| Compound | Symmetry | System | Method | Remark | Result |
|---|---|---|---|---|---|
| Au2BaSiSe4 | I222 | neutral Si_Au, 32-atom supercell | DSH | doubtful | calculated largest gap near EF 1.044 eV |
| (110)-oriented Pd4Mn surface | I4/m | 8.6-Å-thick slab | PET-OMat-S (machine-learned potential) | not the ground state | E_surf 1.80 J/m2 |
| ZnMn2V | P4/mmm | - | EV93 | doubtful | density of states within about 0.2 eV of the Fermi energy 0.392 states/eV per atom; average vF 2.131 10⁵ m/s; spin polarisation in the vicinity of the Fermi level -33.90 %; largest atomic spin magnetic moment 2.177 μ_B |
| (010)-oriented InCdAgS3 surface | Cm | 4.1-Å-thick slab | PBEsol | - | ionization potential 5.65 eV |
| (010)-oriented Sn2Al2La3 surface | Immm | 4.6-Å-thick slab | r2SCAN | - | density of states within about 0.2 eV of the Fermi energy 0.896 states/eV per atom |
| (010)-oriented Mg2CaS3 surface | Immm | 8.1-Å-thick slab | r2SCAN | - | E_surf 0.45 J/m2 |
| Zn3Cd2STe4 | R3m | - | PET-OMAD-S (machine-learned potential) | - | average volume per atom 28.6 Å³ per atom |
| AlTa2ZrC2 | P6_3/mmc | neutral V_Zr, vs. pure elements, 48 atoms/cell | PBEsol | - | formation energy E_f 6.17 eV |